Simulation summary

Zr2VCo2Cu in C2/m | GGA-PBEsol | formation energy per atom -0.24 eV atom⁻¹
ZnPb3S4 in Pm-3m, cubic | GGA-PBEsol | formation energy per atom -0.43 eV atom⁻¹
InGa2Al2BAs6 in Cm, monoclinic | HSE | formation energy per atom -0.33 eV atom⁻¹
V2CS2 in P-3m1, trigonal | PET-OMat-S (machine-learned potential) (remark: doubtful: it includes the strain energy of another functional's geometry) | formation energy per atom -0.78 eV atom⁻¹
Sb2STe2 in P2/m, monoclinic | r²SCAN+D3(BJ) | formation energy per atom -0.16 eV atom⁻¹
thallium(I) hexafluoroarsenate in R-3, rhombohedral | GGA-PBEsol | formation energy per atom -2.09 eV atom⁻¹
NiPt3TiSi3 in Cmm2, orthorhombic | r²SCAN | formation energy per atom -0.53 eV atom⁻¹
RuAl2 in I4/mmm, tetragonal | WC (remark: doubtful: it includes the strain energy of another functional's geometry) | formation energy per atom -0.66 eV atom⁻¹
Cu3Au-type CrPt3 | r²SCAN (remark: doubtful: it includes the strain energy of another functional's geometry) | formation energy per atom -0.33 eV atom⁻¹
MgHfPt2Sb2 in I-42d | PET-OMAD-S (machine-learned potential) | formation energy per atom -0.84 eV atom⁻¹
ordered SrCuSb0.5As0.5 in Imma, orthorhombic | SevenNet-l3i5 (machine-learned potential) | formation energy per atom -0.67 eV atom⁻¹
V2MoAl in P42/mmc, tetragonal | rVV10 (remark: doubtful: it includes the strain energy of another functional's geometry) | formation energy per atom -0.16 eV atom⁻¹
ordered Ba0.5Sr0.25Ca0.25S in P2/m, monoclinic | DFT-LDA (remark: doubtful: it includes the strain energy of another functional's geometry) | formation energy per atom -2.23 eV atom⁻¹
NdScGe in I4/mmm | r²SCAN | formation energy per atom -0.85 eV atom⁻¹
Sc2InSe in P63/mmc, hexagonal | GGA-PBEsol | formation energy per atom -1.05 eV atom⁻¹
Nb3MoN4 in Amm2, orthorhombic | SOGGA (remark: doubtful: it includes the strain energy of another functional's geometry) | formation energy per atom -1.18 eV atom⁻¹